Si(111), with one H on each top Si atom, Xe atom (no bond to the surface) of reacted XeF2 (split into Xe (with no bond to the surface), F (on Si) and HF (with H from the slab, with no bond to the surface)), coverage 0.87 per nm² by PBEsol ΔSCF on r2SCAN+rVV10 geometries (remark: its lab check passed, but had no case like this; other products may be lower) -> Xe 3d5/2 binding energy (referenced to the vacuum level of the adsorbate-free surface, calibrated to one measured line) 675.12 eV